DFT results

We ran DFT-HSE06 on C on O's site in tetragonal YOF (P4/nmm) and found that its E(4+/2+) - E_VBM is 2.86 eV, its E_CBM - E(4+/2+) is 3.77 eV, its E(2+/1+) - E_VBM is 3.08 eV, its E_CBM - E(2+/1+) is 3.56 eV, its E(1−/2−) - E_VBM is 3.98 eV and its E_CBM - E(1−/2−) is 2.66 eV.

We ran r2SCAN+rVV10 with HSE06 band edges on an As-site vacancy (VAs) in In4CdAs4S (No. 160) (3a position with (x, y, z) = (0, 0, 0.95)) (remark: further charges may be stable) and found that its E(1+/0) - E_VBM is 0.47 eV and its E_CBM - E(1+/0) is 0.00 eV.

We ran DFT-HSE06 on Br on O's site in TbBi2O4Br (P4/mmm) (remark: 4f levels left out) and found that its E(1+/0) - E_VBM is 2.27 eV and its E_CBM - E(1+/0) is 0.00 eV.

We ran r2SCAN+rVV10 with HSE06 band edges on an As-site vacancy (VAs) in Al2K3As3 (No. 11) (2e site (0.67, 0.25, 0.26)) and found that its E(1+/0) - E_VBM is 1.53 eV, its E_CBM - E(1+/0) is 0.55 eV, its E(0/1−) - E_VBM is 1.65 eV, its E_CBM - E(0/1−) is 0.44 eV, its E(1−/2−) - E_VBM is 2.08 eV and its E_CBM - E(1−/2−) is 0.00 eV.

We ran r2SCAN with HSE06 band edges on a Zn-for-Sn substitution (ZnSn) in cassiterite (SnO2) and found that its E(1−/2−) - E_VBM is 1.64 eV and its E_CBM - E(1−/2−) is 1.20 eV.

We ran DFT-HSE06 on interstitial H (H_i) in GaMg2SbN4 (No. 31) and found that its E(1+/0) - E_VBM is 2.61 eV and its E_CBM - E(1+/0) is 0.03 eV.

When a Te-site vacancy (VTe) in BeZn3Te4 (No. 215) is calculated with r2SCAN+rVV10 with HSE06 band edges (remark: further charges may be stable), the E(2+/0) - E_VBM is 0.80 eV, the E_CBM - E(2+/0) is 1.98 eV, the E(0/2−) - E_VBM is 1.58 eV and the E_CBM - E(0/2−) is 1.20 eV.

When a P-for-S substitution (PS) in CoAsS (No. 31) is calculated with DFT-HSE06, the E(0/1−) - E_VBM is 0.01 eV and the E_CBM - E(0/1−) is 0.80 eV.